Relaxed structures from a DFT study of interstitial Na at the Cd core of the 30° Shockley partial in CdTe (F-43m)

They can include metastable forms and reference structures, such as a clean host or a free molecule. Learned potentials proposed many of the starting structures, and made any amorphous part.

The defect in the dipole's cell (Cd288NaTe288, charge -3), relaxed in r2SCAN:
577
Lattice="24.8616 -22.7179 1.0841 23.4425 22.7179 -1.3517 0 0 18.5481" pbc="T T T"
Cd 33.175 11.868 -0.662
Cd 30.557 8.037 -0.561
Te 30.516 10.875 -0.558
Cd 17.084 11.764 -0.552
Te 27.884 7.088 -0.482
Cd 22.485 8.003 -0.468
Te 22.474 10.848 -0.49
Cd 25.151 11.805 -0.493
Te 17.126 14.613 -0.527
Cd 27.846 15.615 -0.496
Te 25.169 14.646 -0.449
Cd 19.811 15.563 -0.447
Te 27.895 18.45 -0.399
Te 19.885 18.403 -0.334
Cd 22.567 19.375 -0.334
Cd 17.442 0.377 -0.071
Te 20.352 -4.256 0.124
Te 36.64 -4.163 0.14
Cd 31.118 -3.329 0.062
Cd 36.612 -7.019 0.285
Te 17.764 -8.046 0.357
Cd 15.044 -3.253 0.35
Cd 12.415 -7.083 0.627
Cd 39.343 -3.26 0.648
Te 9.732 -8.029 0.742
Te 12.397 -4.283 0.7
Cd 7.13 -3.274 0.863
Te 47.651 -0.502 0.911
Te 7.239 -0.44 0.977
Cd 45.006 0.471 1.017
Te 39.48 -0.437 1.073
Cd 4.602 0.512 1.11
Te 4.87 3.346 1.347
Cd 7.589 4.27 1.346
Cd 39.848 4.306 1.389
Te 7.655 7.122 1.442
Te 39.907 7.139 1.442
Te 37.18 3.42 1.522
Cd 10.371 8.007 1.545
Te 13.114 3.183 1.613
Cd 34.528 8.129 1.64
Cd 13.067 11.832 1.623
Te 15.757 7.043 1.72
Te 34.521 10.951 1.651
Cd 15.773 4.177 1.771
Cd 31.986 4.248 1.836
Te 31.894 7.093 1.756
Cd 18.439 7.979 1.809
Cd 26.529 8.028 1.834
Te 18.442 10.832 1.774
Te 26.5 10.868 1.823
Cd 21.122 11.781 1.83
Cd 29.175 11.827 1.763
Te 29.177 14.662 1.814
Te 34.738 -0.509 1.868
Te 21.258 3.302 1.912
Te 29.316 3.301 1.919
Cd 23.929 4.24 1.933
Te 23.853 7.082 1.855
Te 21.153 14.625 1.873
Cd 23.832 15.588 1.878
Cd 26.575 19.404 1.932
Cd 13.594 0.309 1.991
Te 23.895 18.427 1.98
Te 26.852 -0.486 2.141
Cd 21.494 0.473 2.145
Cd 29.517 0.469 2.105
Te 18.858 -0.489 2.244
Cd 27.054 -3.318 2.345
Te 24.378 -4.257 2.367
Te 32.488 -4.261 2.401
Cd 19.004 -3.314 2.449
Cd 35.177 -3.272 2.401
Cd 24.385 -18.445 2.483
Cd 27.151 -14.652 2.514
Te 27.176 -11.81 2.527
Cd 29.864 -10.872 2.533
Te 21.78 -8.037 2.547
Te 29.85 -8.03 2.478
Cd 24.452 -7.092 2.479
Cd 32.542 -7.101 2.527
Te 21.714 -19.411 2.577
Te 24.47 -15.604 2.553
Te 35.246 -11.847 2.606
Cd 21.808 -10.87 2.582
Te 37.941 -8.023 2.627
Te 16.367 -4.294 2.635
Cd 19.138 -14.653 2.656
Te 19.138 -11.821 2.686
Cd 16.417 -7.108 2.684
Cd 37.21 0.722 2.737
Cd 13.771 -10.87 2.867
Te 13.75 -8.05 2.927
Cd 40.638 -7.118 2.861
Te 40.7 -4.273 2.956
Cd 11.122 -3.279 3.047
Cd 8.406 -7.072 3.068
Cd 43.4 -3.338 3.064
Te 8.437 -4.251 3.162
Te 11.188 -0.471 3.332
Te 43.601 -0.501 3.275
Cd 8.58 0.545 3.276
Te 3.293 -0.471 3.428
Cd 40.906 0.411 3.444
Cd 0.645 0.487 3.511
Te 41.132 3.27 3.683
Te 8.946 3.355 3.671
Cd 38.571 8.085 3.773
Cd 11.716 4.192 3.861
Cd 35.961 4.355 3.935
Te 11.699 7.058 3.887
Te 35.889 7.186 3.919
Cd 14.395 7.977 4.033
Te 14.402 10.846 3.955
Cd 33.175 11.88 3.976
Te 17.207 3.285 4.133
Te 33.34 3.261 4.117
Te 19.814 7.069 4.14
Cd 30.552 8.048 4.072
Te 30.515 10.884 4.076
Cd 17.087 11.785 4.084
Cd 25.156 11.805 4.147
Te 17.117 14.635 4.103
Cd 27.85 15.613 4.143
Cd 19.88 4.222 4.225
Cd 27.96 4.251 4.225
Te 27.881 7.091 4.151
Cd 22.494 8.007 4.175
Te 22.477 10.851 4.151
Te 25.172 14.644 4.19
Cd 19.802 15.58 4.187
Te 27.898 18.448 4.237
Cd 33.554 0.389 4.292
Te 25.293 3.303 4.261
Te 19.871 18.421 4.3
Cd 22.556 19.386 4.303
Te 30.854 -0.491 4.427
Cd 25.495 0.471 4.438
Te 14.901 -0.506 4.502
Te 22.845 -0.485 4.471
Cd 17.521 0.473 4.569
Te 28.418 -4.257 4.675
Cd 23.021 -3.315 4.682
Cd 31.106 -3.313 4.701
Te 25.715 -19.393 4.796
Cd 28.404 -18.431 4.758
Te 28.493 -15.587 4.83
Cd 25.824 -10.873 4.845
Te 25.806 -8.033 4.801
Cd 28.489 -7.094 4.791
Te 20.363 -4.267 4.766
Te 36.638 -4.137 4.775
Cd 20.347 -18.475 4.895
Cd 23.124 -14.666 4.875
Cd 31.191 -14.651 4.85
Te 23.148 -11.824 4.897
Te 31.221 -11.801 4.855
Cd 33.923 -10.876 4.926
Te 33.93 -8.017 4.853
Cd 20.427 -7.094 4.869
Cd 36.608 -6.994 4.921
Te 20.454 -15.63 4.964
Cd 17.793 -10.88 5.013
Te 17.767 -8.056 4.997
Cd 15.026 -3.286 4.952
Te 15.117 -11.805 5.174
Cd 12.42 -7.093 5.264
Cd 39.367 -3.323 5.297
Te 9.731 -8.019 5.38
Te 12.394 -4.283 5.36
Cd 37.307 0.722 5.392
Cd 7.136 -3.281 5.494
Te 47.588 -0.488 5.535
Te 7.261 -0.446 5.604
Cd 44.916 0.459 5.615
Cd 12.494 0.308 5.83
Cd 4.625 0.512 5.75
Te 39.808 -0.572 5.857
Te 4.884 3.345 5.986
Cd 7.607 4.263 6.004
Cd 39.882 4.322 6.021
Te 7.661 7.116 6.088
Te 39.921 7.154 6.077
Te 13.029 3.177 6.18
Cd 10.381 7.983 6.227
Cd 34.54 8.118 6.236
Te 37.232 3.455 6.275
Te 34.524 10.942 6.276
Cd 13.06 11.833 6.258
Cd 15.74 4.087 6.427
Cd 31.98 4.252 6.396
Te 15.732 6.983 6.361
Te 31.897 7.096 6.376
Cd 18.405 7.959 6.446
Te 18.429 10.818 6.406
Cd 29.178 11.821 6.406
Te 29.31 3.304 6.54
Te 23.861 7.079 6.495
Cd 26.537 8.024 6.476
Te 26.502 10.864 6.462
Cd 21.109 11.776 6.465
Te 21.146 14.623 6.501
Te 29.176 14.656 6.454
Cd 23.825 15.588 6.51
Te 34.958 -0.427 6.645
Te 21.271 3.3 6.558
Cd 23.942 4.237 6.579
Te 23.894 18.429 6.609
Cd 26.576 19.406 6.565
Cd 29.474 0.469 6.705
Te 26.822 -0.492 6.768
Cd 21.515 0.469 6.786
Te 18.876 -0.482 6.878
Te 24.376 -4.257 7.009
Te 32.512 -4.231 7.028
Cd 27.053 -3.32 6.985
Cd 24.365 -18.449 7.113
Cd 27.146 -14.65 7.148
Te 29.861 -8.018 7.113
Cd 24.45 -7.091 7.117
Cd 18.99 -3.312 7.069
Cd 35.198 -3.224 7.053
Te 21.693 -19.421 7.2
Te 24.465 -15.607 7.187
Te 27.179 -11.807 7.162
Cd 21.812 -10.866 7.22
Cd 29.865 -10.862 7.167
Te 21.779 -8.034 7.188
Cd 32.553 -7.075 7.157
Cd 19.15 -14.643 7.293
Te 35.247 -11.865 7.255
Te 19.142 -11.813 7.326
Te 37.936 -8.027 7.258
Cd 16.418 -7.094 7.314
Te 16.356 -4.283 7.265
Cd 13.771 -10.868 7.505
Cd 40.639 -7.146 7.52
Te 13.754 -8.049 7.566
Te 40.694 -4.31 7.634
Cd 8.404 -7.077 7.713
Cd 43.379 -3.349 7.711
Cd 11.084 -3.219 7.678
Te 8.423 -4.258 7.803
Cd 8.65 0.439 7.918
Te 3.279 -0.468 8.05
Te 43.673 -0.519 7.97
Cd 0.623 0.486 8.12
Te 11.237 -0.484 8.16
Cd 41.038 0.49 8.188
Te 8.931 3.294 8.32
Te 41.173 3.328 8.339
Cd 38.579 8.08 8.41
Cd 11.702 4.051 8.521
Cd 35.871 4.419 8.545
Te 11.707 6.965 8.541
Te 35.878 7.237 8.558
Te 14.394 10.836 8.589
Cd 33.183 11.857 8.61
Te 33.267 3.338 8.748
Cd 14.375 7.967 8.658
Cd 30.567 8.029 8.71
Te 30.52 10.869 8.715
Cd 17.083 11.764 8.724
Cd 33.444 0.506 8.83
Te 17.192 3.233 8.776
Cd 19.848 4.208 8.85
Te 19.807 7.059 8.768
Te 27.891 7.085 8.792
Cd 22.485 8.003 8.805
Te 22.473 10.849 8.782
Cd 25.151 11.806 8.78
Te 17.124 14.613 8.752
Te 25.168 14.646 8.823
Cd 19.807 15.568 8.824
Cd 27.845 15.615 8.777
Te 25.313 3.302 8.904
Cd 27.986 4.245 8.868
Te 19.88 18.408 8.933
Te 27.895 18.45 8.873
Cd 22.562 19.378 8.939
Te 14.859 -0.563 8.967
Te 30.804 -0.495 9.026
Te 22.859 -0.479 9.12
Cd 25.517 0.47 9.095
Cd 17.442 0.377 9.203
Te 28.426 -4.254 9.31
Cd 23.015 -3.312 9.32
Cd 31.12 -3.313 9.332
Te 25.703 -19.395 9.425
Cd 28.393 -18.436 9.386
Te 25.809 -8.03 9.436
Cd 28.491 -7.091 9.425
Te 20.353 -4.255 9.399
Te 36.637 -4.163 9.412
Cd 20.391 -18.455 9.539
Te 28.485 -15.59 9.464
Cd 23.136 -14.656 9.514
Cd 31.179 -14.649 9.482
Te 23.154 -11.817 9.534
Te 31.215 -11.8 9.489
Cd 25.831 -10.869 9.482
Te 33.923 -8.012 9.487
Cd 20.425 -7.083 9.508
Te 20.467 -15.613 9.604
Cd 33.913 -10.864 9.554
Te 17.764 -8.046 9.631
Cd 36.61 -7.014 9.559
Cd 15.044 -3.254 9.624
Cd 17.792 -10.871 9.651
Te 15.119 -11.805 9.811
Cd 12.416 -7.086 9.901
Cd 39.339 -3.255 9.929
Te 9.735 -8.038 10.016
Te 12.398 -4.285 9.974
Cd 7.13 -3.274 10.137
Te 47.641 -0.5 10.185
Te 7.237 -0.44 10.25
Cd 44.991 0.467 10.283
Te 39.507 -0.452 10.37
Cd 4.6 0.512 10.38
Te 4.87 3.346 10.619
Cd 7.589 4.27 10.619
Cd 39.857 4.306 10.677
Te 7.655 7.122 10.716
Te 39.913 7.143 10.72
Te 37.183 3.475 10.827
Cd 10.371 8.007 10.819
Te 13.114 3.182 10.887
Cd 34.547 8.112 10.904
Te 34.525 10.937 10.925
Cd 13.066 11.834 10.897
Cd 15.772 4.177 11.045
Te 15.756 7.043 10.993
Te 31.902 7.096 11.032
Te 18.442 10.831 11.048
Cd 29.177 11.825 11.033
Cd 31.989 4.251 11.107
Te 23.855 7.082 11.128
Cd 18.439 7.978 11.083
Cd 26.531 8.027 11.104
Te 26.501 10.867 11.095
Cd 21.122 11.781 11.102
Te 21.153 14.625 11.141
Te 29.178 14.661 11.086
Cd 23.832 15.588 11.15
Te 34.671 -0.546 11.165
Te 21.259 3.303 11.185
Te 29.323 3.297 11.197
Cd 23.931 4.24 11.204
Cd 26.575 19.405 11.203
Cd 13.594 0.309 11.264
Te 23.896 18.427 11.25
Te 26.871 -0.482 11.417
Cd 21.495 0.473 11.417
Cd 29.544 0.463 11.375
Te 18.859 -0.489 11.518
Te 24.381 -4.254 11.641
Cd 27.057 -3.315 11.617
Cd 37.173 0.724 11.636
Te 32.479 -4.272 11.672
Cd 19.004 -3.314 11.723
Cd 35.173 -3.298 11.678
Cd 24.379 -18.447 11.757
Te 24.469 -15.606 11.827
Cd 27.15 -14.654 11.788
Te 27.174 -11.812 11.802
Cd 29.861 -10.876 11.807
Te 21.782 -8.034 11.821
Te 29.845 -8.034 11.752
Cd 24.454 -7.089 11.753
Cd 32.536 -7.109 11.799
Te 21.709 -19.414 11.852
Cd 19.141 -14.648 11.929
Te 35.246 -11.847 11.881
Cd 21.811 -10.867 11.856
Te 37.94 -8.021 11.902
Te 16.368 -4.294 11.909
Te 19.141 -11.816 11.96
Cd 16.417 -7.109 11.958
Cd 13.771 -10.872 12.141
Cd 40.638 -7.118 12.141
Te 13.751 -8.051 12.202
Te 40.7 -4.275 12.24
Cd 8.407 -7.074 12.337
Cd 11.122 -3.28 12.319
Cd 43.402 -3.344 12.339
Te 8.437 -4.252 12.434
Cd 8.579 0.545 12.549
Te 11.187 -0.472 12.605
Te 43.617 -0.51 12.565
Te 3.295 -0.471 12.7
Cd 40.912 0.363 12.72
Cd 0.647 0.488 12.777
Te 8.946 3.355 12.944
Te 41.136 3.241 12.964
Cd 38.577 8.086 13.046
Cd 11.716 4.192 13.134
Cd 35.968 4.372 13.211
Te 11.699 7.058 13.161
Te 35.891 7.2 13.214
Te 14.402 10.845 13.229
Cd 33.175 11.88 13.241
Cd 14.395 7.977 13.307
Cd 30.551 8.051 13.341
Te 30.515 10.886 13.349
Te 17.206 3.285 13.407
Te 33.343 3.288 13.407
Te 19.814 7.069 13.414
Te 27.881 7.092 13.424
Cd 22.494 8.007 13.446
Te 22.477 10.851 13.423
Cd 17.087 11.782 13.359
Cd 25.156 11.805 13.418
Te 17.12 14.631 13.379
Cd 27.851 15.613 13.414
Te 25.294 3.304 13.534
Cd 19.88 4.222 13.497
Cd 27.96 4.253 13.494
Te 25.173 14.644 13.462
Cd 19.807 15.57 13.46
Te 27.898 18.448 13.509
Cd 33.564 0.433 13.572
Te 19.881 18.411 13.57
Cd 22.563 19.384 13.576
Te 22.847 -0.484 13.743
Te 30.873 -0.483 13.716
Cd 25.497 0.471 13.705
Te 14.901 -0.506 13.775
Cd 17.52 0.474 13.841
Te 28.422 -4.253 13.949
Cd 28.404 -18.431 14.031
Te 20.365 -4.266 14.04
Cd 23.023 -3.314 13.955
Cd 31.11 -3.31 13.97
Te 25.715 -19.393 14.068
Te 28.494 -15.586 14.104
Cd 23.123 -14.667 14.149
Cd 31.191 -14.65 14.125
Te 31.222 -11.8 14.129
Cd 25.824 -10.872 14.12
Te 25.807 -8.032 14.075
Te 33.931 -8.016 14.127
Cd 20.428 -7.093 14.143
Cd 28.49 -7.091 14.065
Te 36.641 -4.133 14.055
Cd 20.34 -18.48 14.169
Te 20.454 -15.633 14.237
Te 23.148 -11.825 14.171
Cd 33.923 -10.875 14.201
Cd 36.609 -6.992 14.195
Cd 15.026 -3.286 14.226
Cd 17.795 -10.879 14.287
Te 17.768 -8.054 14.271
Cd 37.278 0.741 14.291
Te 15.119 -11.804 14.45
Cd 12.419 -7.092 14.537
Te 12.393 -4.282 14.633
Cd 39.372 -3.298 14.57
Te 9.731 -8.018 14.651
Cd 7.136 -3.281 14.766
Te 47.608 -0.492 14.81
Te 7.262 -0.446 14.877
Cd 44.942 0.465 14.883
Cd 4.626 0.513 15.022
Cd 12.493 0.308 15.103
Te 39.737 -0.535 15.153
Te 4.884 3.346 15.259
Cd 7.608 4.264 15.278
Cd 39.887 4.298 15.292
Te 39.918 7.133 15.349
Te 7.661 7.117 15.362
Te 13.029 3.177 15.453
Cd 10.382 7.985 15.502
Cd 34.523 8.14 15.507
Cd 13.062 11.833 15.532
Te 37.227 3.417 15.575
Te 15.733 6.982 15.634
Te 34.52 10.96 15.552
Cd 15.74 4.087 15.701
Cd 31.969 4.261 15.683
Te 31.889 7.104 15.655
Cd 18.406 7.957 15.72
Cd 26.535 8.026 15.747
Te 18.431 10.816 15.681
Te 26.501 10.865 15.735
Cd 21.111 11.773 15.739
Cd 29.177 11.824 15.678
Te 29.175 14.658 15.727
Te 21.269 3.3 15.831
Te 29.303 3.308 15.816
Te 23.859 7.08 15.768
Te 21.149 14.619 15.777
Cd 23.828 15.586 15.784
Cd 26.579 19.405 15.839
Te 34.997 -0.404 15.945
Cd 23.939 4.239 15.85
Te 23.898 18.427 15.884
Te 26.815 -0.493 16.041
Cd 29.461 0.475 15.971
Cd 21.513 0.469 16.056
Te 18.874 -0.482 16.151
Te 24.376 -4.259 16.283
Te 32.517 -4.223 16.302
Cd 18.99 -3.312 16.343
Cd 27.052 -3.322 16.258
Cd 35.203 -3.224 16.332
Cd 24.37 -18.447 16.387
Cd 27.148 -14.648 16.422
Te 27.18 -11.805 16.436
Cd 29.867 -10.859 16.44
Te 29.865 -8.014 16.387
Cd 24.449 -7.093 16.39
Cd 32.557 -7.07 16.429
Te 21.698 -19.418 16.473
Te 24.467 -15.605 16.461
Te 35.248 -11.863 16.53
Cd 21.81 -10.87 16.493
Te 21.778 -8.037 16.462
Te 37.939 -8.025 16.531
Te 16.355 -4.282 16.538
Cd 19.145 -14.652 16.563
Te 19.14 -11.82 16.6
Cd 16.419 -7.092 16.587
Cd 13.771 -10.864 16.777
Te 13.754 -8.045 16.84
Cd 40.641 -7.142 16.79
Te 40.7 -4.302 16.901
Cd 8.403 -7.075 16.984
Cd 43.395 -3.373 16.982
Cd 11.083 -3.218 16.951
Te 8.422 -4.256 17.076
Te 43.717 -0.542 17.239
Cd 8.649 0.439 17.192
Te 3.288 -0.469 17.325
Te 11.237 -0.483 17.434
Cd 0.634 0.488 17.397
Cd 41.106 0.456 17.446
Te 8.93 3.294 17.594
Te 41.18 3.306 17.614
Cd 38.593 8.087 17.676
Na 37.237 0.99 17.804
Cd 11.702 4.051 17.795
Cd 35.848 4.491 17.822
Te 11.708 6.965 17.815
Te 35.875 7.281 17.834
Cd 14.376 7.966 17.931
Te 14.395 10.835 17.863
Te 17.192 3.233 18.05
Te 33.27 3.331 18.023
Te 19.807 7.059 18.043
Cd 33.384 0.482 18.114
Cd 19.848 4.208 18.124
Cd 27.976 4.249 18.143
Te 14.859 -0.562 18.241
Te 25.305 3.303 18.178
Te 30.768 -0.51 18.303
Te 22.851 -0.481 18.392
Cd 25.507 0.471 18.365
Te 28.422 -4.258 18.585
Cd 23.013 -3.313 18.593
Te 25.707 -19.393 18.699
Cd 28.397 -18.434 18.66
Te 28.487 -15.588 18.737
Te 25.808 -8.033 18.711
Cd 28.49 -7.095 18.7
Cd 20.397 -18.454 18.811
Cd 23.135 -14.658 18.787
Cd 31.181 -14.647 18.756
Te 23.152 -11.819 18.808
Te 31.216 -11.797 18.763
Cd 25.83 -10.871 18.756
Cd 33.914 -10.862 18.828
Te 33.924 -8.008 18.761
Cd 20.425 -7.084 18.781
Te 20.465 -15.615 18.877
Cd 17.795 -10.87 18.923
Te 15.12 -11.801 19.083
